DFT-r2SCAN run on Al2SiO2N2 (Pm, monoclinic) finished: density = 3.09 g/cm³ [observed: Al2SiO2N2 (β, P63/m): density = 3.045 g/cm³ (calculated from lattice parameters)]
DFT-PBE run on MgC2N4H2 (P-4) finished: density = 1.11 g/cm³, cohesive energy = 5.01 eV/atom